DFT results

formula, system, method, remark, minimum Cl-Ru distance between adsorbate Cl and surface Ru [angstrom]
"BCl3/RuO2(110), clean surface", 0.85 intact molecules per nm², rev-vdW-DF2, "at best metastable, as a reacted form is lower in r2SCAN+rVV10", 2.42